Calculated properties

Task: estimate the LC-ωPBE-D3(BJ)/SMD//B3LYP-D4 result for H2O2-mediated Nb–O bond scission in the Nb2O5 model cluster NbO(OH)2-ONbO(OH)2 in water without cleavage of the etchant's O–O bond (3 additional explicit water molecules, 1 M etchant, pathway in which the metal first binds the incoming group) (remark: this method missed its lab check; the change with temperature is unreliable; the metal has fewer neighbors than in many solids, so may react far more easily than its film; the metal may hold too few waters; ωB97M-V's barriers on metals are below measured ones; forms with a further bridge, which can be much lower, were left out).
Answer: log10 k (Eyring, per bond, k in s⁻¹, 80 °C, 1 M etchant) 10.5

Task: estimate the ωB97M-V/C-PCM//B3LYP-D4 result for Si-Si bond cleavage in SiH(SiH3)2-SiH3 (a cluster model of silicon) by HCl in aqueous solution (extra explicit H2O: 3, etchant: 1 mol/L, preassociated, pathway: direct, no adduct) (remark: this method missed its lab check; the change with temperature is unreliable).
Answer: log10 k (Eyring, per bond, k in s⁻¹, 80 °C, 1 M preassociated etchant) -10.1

Task: estimate the r2SCAN-D4/SMD//B3LYP-D4 result for HCl-mediated Ge–O bond scission in the GeO2 model cluster Ge(OGeH3)(OH)2-OGeH3 in water (3 more waters included explicitly, 1 mol dm⁻³ etchant with its components already associated, proceeds associatively) (remark: this method missed its lab check; the change with temperature is unreliable).
Answer: log10 k (Eyring, per bond, k in s⁻¹, 80 °C, 1 M preassociated etchant) 7.4

Task: estimate the ωB97M-V/C-PCM//B3LYP-D4 result for the aqueous cleavage of the Si-C bond of Si(OH)3-CH2SiH3 (a cluster model of SiC or SiCO) by F⁻ with NH4⁺ (3 more waters included explicitly, 1 mol dm⁻³ etchant with its components already associated, proceeds associatively) (remark: this method missed its lab check; the change with temperature is unreliable).
Answer: log10 k (Eyring, per bond, k in s⁻¹, 80 °C, 1 M preassociated etchant) -8.6

Q: What does LC-ωPBE-D3(BJ)/SMD//B3LYP-D4 give for NH2O⁻-mediated Si–O bond scission in the SiO2 model cluster Si(OH)F2-OSiH3 in water (3 additional explicit water molecules, 1 M etchant, associative mechanism) (remark: this method missed its lab check; the change with temperature is unreliable)?
A: The log10 k (Eyring, per bond, k in s⁻¹, 80 °C, 1 M etchant) is 2.4.

Q: What does PBE0-D3(BJ)/SMD//B3LYP-D4 give for the Si–O bond-breaking step in the wet etching of SiO2 (modeled by the Si(OSiH3)(OH)2-OSiH3 cluster) by aqueous HF with H3PO4 (3 more waters included explicitly, 1 mol dm⁻³ etchant with its components already associated, proceeds associatively) (remark: this method missed its lab check; the change with temperature is unreliable)?
A: The log10 k (Eyring, per bond, k in s⁻¹, 80 °C, 1 M preassociated etchant) is 1.5 and the log10 k (Eyring, per bond, k in s⁻¹, 160 °C, 1 M preassociated etchant) is 1.5.

Q: What does ωB97M-V/C-PCM//B3LYP-D4 give for aqueous-phase Si–C bond cleavage by H2O in Si(CH2SiH3)(OH)2-CH2SiH3 (SiC or SiCO cluster model) (3 additional explicit water molecules, pure water, direct pathway without an adduct) (remark: this method missed its lab check; the change with temperature is unreliable)?
A: The log10(k_Eyring/s⁻¹) per bond at 80 °C in pure water is -17.3 and the log10(k_Eyring/s⁻¹) per bond at 160 °C in pure water is -13.5.

Task: estimate the PBE0-D3(BJ)/SMD//B3LYP-D4 result for the aqueous oxidation of the Si-Si bond of SiH2(SiH3)-SiH3 (a cluster model of silicon) by ClO⁻ (3 further explicit waters, etchant at 1 mol/L, multistep oxidation) (remark: this method missed its lab check; the change with temperature is unreliable).
Answer: log10 k (Eyring, per bond, k in s⁻¹, 80 °C, 1 M etchant) 3.2

Q: What does ωB97M-V/C-PCM//B3LYP-D4 give for the aqueous reaction in which the HO2⁻ anion oxidizes the germanium–silicon bond of the SiGe model cluster GeH3-SiH3 (3 additional explicit water molecules, 1 M etchant, stepwise oxidation) (remark: this method missed its lab check; the change with temperature is unreliable; ωB97M-V's barriers for Ge and SiGe are far above those from measured etch rates)?
A: The log10 k (Eyring, per bond, k in s⁻¹, 80 °C, 1 M etchant) is 6.5.

Task: estimate the PBE0-D3(BJ)/SMD//B3LYP-D4 result for Ga(OH)2(H2O)–AsH2 + H2O (aqueous Ga–As cleavage, GaAs cluster model) (1 further explicit water, in pure water, hydrolysis) (remark: this method missed its lab check; the change with temperature is unreliable; the metal has fewer neighbors than in many solids, so may react far more easily than its film; the metal may hold too few waters; ωB97M-V's barriers on metals are below measured ones).
Answer: log10(k_Eyring/s⁻¹) per bond at 80 °C in pure water 1.8 and log10(k_Eyring/s⁻¹) per bond at 160 °C in pure water 2.4

Task: estimate the PBE0-D3(BJ)/SMD//B3LYP-D4 result for the aqueous cleavage of the Si-O bond of Si(OH)3-OSi(OH)3 (a cluster model of SiO2) by acid hydrolysis with H3O⁺ (3 further explicit waters, etchant at 1 mol/L, associative path) (remark: this method missed its lab check; the change with temperature is unreliable; probably too high, as the hydronium must stay beside the bond).
Answer: log10 k (Eyring, per bond, k in s⁻¹, 80 °C, 1 M etchant) -2.1 and log10 k (Eyring, per bond, k in s⁻¹, 160 °C, 1 M etchant) -1.3

Q: What does ωB97M-V/C-PCM//B3LYP-D4 give for the aqueous cleavage of the Si-Ge bond of SiH(GeH3)(SiH3)-GeH3 (a cluster model of SiGe) by HF (3 further explicit waters, etchant at 1 mol/L, associative path) (remark: this method missed its lab check; the change with temperature is unreliable; ωB97M-V's barriers for Ge and SiGe are far above those from measured etch rates)?
A: The log10 k (Eyring, per bond, k in s⁻¹, 80 °C, 1 M etchant) is -6.1.

Q: What does r2SCAN-D4/SMD//B3LYP-D4 give for hydrolysis of the Si–O bond of Si(OH)3-OGe(OH)3 (a cluster model of SiGe oxide) in aqueous solution (associative route in pure H₂O, 3 explicit waters in addition to the reactants) (remark: this method missed its lab check; the change with temperature is unreliable)?
A: The log10(k_Eyring/s⁻¹) per bond at 80 °C in pure water is 2.1 and the log10(k_Eyring/s⁻¹) per bond at 160 °C in pure water is 1.9.

Q: What does r2SCAN-D4/SMD//B3LYP-D4 give for the aqueous cleavage of the Ge-Si bond of GeH2(SiH3)-SiH3 (a cluster model of SiGe) by water (helped by F⁻) (3 further explicit waters, etchant at 1 mol/L, direct path with no adduct) (remark: this method missed its lab check; the change with temperature is unreliable; rough, as its top isn't a saddle; ωB97M-V's barriers for Ge and SiGe are far above those from measured etch rates)?
A: The log10 k (Eyring, per bond, k in s⁻¹, 80 °C, 1 M etchant) is -14.6.

Q: What does r2SCAN-D4/SMD//B3LYP-D4 give for the HF-promoted aqueous hydrolysis of SiH3-F at the Si-F bond (3 additional explicit water molecules, 1 M etchant, associative mechanism) (remark: this method missed its lab check; the change with temperature is unreliable)?
A: The log10 k (Eyring, per bond, k in s⁻¹, 80 °C, 1 M etchant) is 3.1.

Task: estimate the PBE0-D3(BJ)/SMD//B3LYP-D4 result for the aqueous cleavage of the Si-H bond of SiH2(SiH3)-H (a cluster model of silicon) by HF2⁻ (3 further explicit waters, etchant at 1 mol/L, associative path) (remark: this method missed its lab check; the change with temperature is unreliable).
Answer: log10 k (Eyring, per bond, k in s⁻¹, 80 °C, 1 M etchant) 0.9

Q: What does LC-ωPBE-D3(BJ)/SMD//B3LYP-D4 give for H2F3⁻-mediated Si–Ge bond scission in the SiGe model cluster Si(GeH3)(OH)2-GeH3 in water (3 additional explicit water molecules, 1 M etchant, associative mechanism) (remark: this method missed its lab check; the change with temperature is unreliable; ωB97M-V's barriers for Ge and SiGe are far above those from measured etch rates)?
A: The log10 k (Eyring, per bond, k in s⁻¹, 80 °C, 1 M etchant) is 2.5.

Task: estimate the PBE0-D3(BJ)/SMD//B3LYP-D4 result for the aqueous cleavage of the Sn-O bond of Sn(OH)3-OZn(OH)(H2O)2 (a cluster model of an oxide of In, Ga, Zn or Sn, such as IGZO or ITO) by F⁻ (3 additional explicit water molecules, 1 M etchant, pathway in which the metal first binds the incoming group) (remark: this method missed its lab check; the change with temperature is unreliable; the metal has fewer neighbors than in many solids, so may react far more easily than its film; the metal may hold too few waters; ωB97M-V's barriers on metals are below measured ones; forms with a further bridge, which can be much lower, were left out).
Answer: log10 k (Eyring, per bond, k in s⁻¹, 80 °C, 1 M etchant) 5.5

Q: What does DLPNO-CCSD(T)/CBS//B3LYP-D4 plus ωB97M-V/SMD solvation give for the aqueous cleavage of the Si-N bond of Si(OH)3-N(CH3)2 (a cluster model of SiCN) by F⁻ (3 further explicit waters, etchant at 1 mol/L, associative path) (remark: this method missed its lab check; the change with temperature is unreliable; ωB97M-V's Si-N barriers are far below those from measured etch rates)?
A: The log10 k (Eyring, per bond, k in s⁻¹, 80 °C, 1 M etchant) is 3.4.

Task: estimate the LC-ωPBE-D3(BJ)/SMD//B3LYP-D4 result for the aqueous cleavage of the Si-O bond of Si(OH)3-OC2H5 (a cluster model of deposited SiO2) by F⁻ (3 additional explicit water molecules, 1 M etchant, associative mechanism) (remark: this method missed its lab check; the change with temperature is unreliable).
Answer: log10 k (Eyring, per bond, k in s⁻¹, 80 °C, 1 M etchant) -1.3

Task: estimate the r2SCAN-D4/SMD//B3LYP-D4 result for aqueous-phase Si–O bond scission by HF + H3O⁺ in the SiO2 model cluster Si(OSiH3)2(OCH3)-OSiH3 (3 more waters included explicitly, 1 mol dm⁻³ etchant with its components already associated, proceeds associatively) (remark: this method missed its lab check; the change with temperature is unreliable).
Answer: log10 k (Eyring, per bond, k in s⁻¹, 80 °C, 1 M preassociated etchant) 2.1

Q: What does r2SCAN-D4/SMD//B3LYP-D4 give for the aqueous cleavage of the Si-O bond of Si(OH)2-O in the ring Si(OH)2O(SiH2O)2 (a cluster model of strained SiO2) by acid hydrolysis with H3O⁺ (3 further explicit waters, etchant at 1 mol/L, associative path) (remark: this method missed its lab check; the change with temperature is unreliable; probably too high, as the hydronium must stay beside the bond)?
A: The log10 k (Eyring, per bond, k in s⁻¹, 80 °C, 1 M etchant) is -1.9 and the log10 k (Eyring, per bond, k in s⁻¹, 160 °C, 1 M etchant) is -1.0.

Task: estimate the r2SCAN-D4/SMD//B3LYP-D4 result for the aqueous cleavage of the P-O bond of [PH(O)(OH)-OPH(O)2]⁻ by water (3 additional explicit water molecules, pure water, direct pathway without an adduct) (remark: this method missed its lab check; the change with temperature is unreliable).
Answer: log10(k_Eyring/s⁻¹) per bond at 80 °C in pure water -1.7 and log10(k_Eyring/s⁻¹) per bond at 160 °C in pure water 0.6

Task: estimate the DLPNO-CCSD(T)/CBS//B3LYP-D4 plus ωB97M-V/SMD solvation result for HF2⁻-mediated Si–O bond scission in the SiO2 model cluster Si(OSiH3)(OH)2-OSiH3 in water (3 additional explicit water molecules, 1 M etchant, associative mechanism) (remark: this method missed its lab check; the change with temperature is unreliable).
Answer: log10 k (Eyring, per bond, k in s⁻¹, 80 °C, 1 M etchant) 2.4

Q: What does r2SCAN-D4/SMD//B3LYP-D4 give for Ga–N bond cleavage in Ga(OH)2(H2O)-NHGa(OH)2(H2O) (GaN cluster model) by HO2⁻ in aqueous solution with the anion's O–O bond left intact (3 additional explicit water molecules, 1 M etchant, pathway in which the metal first binds the incoming group) (remark: this method missed its lab check; the change with temperature is unreliable; the metal has fewer neighbors than in many solids, so may react far more easily than its film; the metal may hold too few waters; ωB97M-V's barriers on metals are below measured ones; forms with a further bridge, which can be much lower, were left out)?
A: The log10 k (Eyring, per bond, k in s⁻¹, 80 °C, 1 M etchant) is 3.0.

Task: estimate the PBE0-D3(BJ)/SMD//B3LYP-D4 result for HF-induced Ge-Ge bond breaking in GeF3-GeH3 (a germanium cluster model) in water (3 additional explicit water molecules, 1 M etchant, associative mechanism) (remark: this method missed its lab check; the change with temperature is unreliable; ωB97M-V's barriers for Ge and SiGe are far above those from measured etch rates).
Answer: log10 k (Eyring, per bond, k in s⁻¹, 80 °C, 1 M etchant) -16.0

Q: What does ωB97M-V/C-PCM//B3LYP-D4 give for HF-mediated Si–O bond scission in the SiO2 model cluster SiF3-OSi(OH)3 in water (3 additional explicit water molecules, 1 M etchant, associative mechanism) (remark: this method missed its lab check; the change with temperature is unreliable)?
A: The log10 k (Eyring, per bond, k in s⁻¹, 80 °C, 1 M etchant) is 6.1.

Q: What does r2SCAN-D4/SMD//B3LYP-D4 give for neutral Si–N hydrolysis of Si(NH2)3-NHSiH3 (Si3N4 cluster model) in water (associative route in pure H₂O, 3 explicit waters in addition to the reactants) (remark: this method missed its lab check; the change with temperature is unreliable; ωB97M-V's Si-N barriers are far below those from measured etch rates)?
A: The log10(k_Eyring/s⁻¹) per bond at 80 °C in pure water is 2.0 and the log10(k_Eyring/s⁻¹) per bond at 160 °C in pure water is 2.5.

Task: estimate the PBE0-D3(BJ)/SMD//B3LYP-D4 result for oxidative attack by H2O2 on the Si–H bond of SiH3-H in water (3 additional explicit water molecules, 1 M etchant, single-step oxidation) (remark: this method missed its lab check; the change with temperature is unreliable).
Answer: log10 k (Eyring, per bond, k in s⁻¹, 80 °C, 1 M etchant) -7.2

Task: estimate the r2SCAN-D4/SMD//B3LYP-D4 result for In–O bond cleavage in In(OH)F(H2O)-OIn(OH)2(H2O) (a cluster model of In2O3) by F⁻ in aqueous solution (3 additional explicit water molecules, 1 M etchant, pathway in which the metal first binds the incoming group) (remark: this method missed its lab check; the change with temperature is unreliable; rough, as its top isn't a saddle; the metal has fewer neighbors than in many solids, so may react far more easily than its film; the metal may hold too few waters; ωB97M-V's barriers on metals are below measured ones; forms with a further bridge, which can be much lower, were left out).
Answer: log10 k (Eyring, per bond, k in s⁻¹, 80 °C, 1 M etchant) 7.6

Task: estimate the r2SCAN-D4/SMD//B3LYP-D4 result for the aqueous cleavage of the Si-H bond of Si(SiH3)3-H (a cluster model of silicon) by HF with acetic acid (3 further explicit waters, etchant at 1 mol/L, its parts already together, direct path with no adduct) (remark: this method missed its lab check; the change with temperature is unreliable).
Answer: log10 k (Eyring, per bond, k in s⁻¹, 80 °C, 1 M preassociated etchant) -0.6

Q: What does LC-ωPBE-D3(BJ)/SMD//B3LYP-D4 give for water-induced Si–Si backbond rupture in an aqueous medium at a Si(100) site modeled as SiHF-Si on an edge of a Si10 cage with H termination (associative route in pure H₂O, 3 explicit waters in addition to the reactants) (remark: this method missed its lab check; the change with temperature is unreliable)?
A: The log10(k_Eyring/s⁻¹) per bond at 80 °C in pure water is -2.0 and the log10(k_Eyring/s⁻¹) per bond at 160 °C in pure water is -0.8.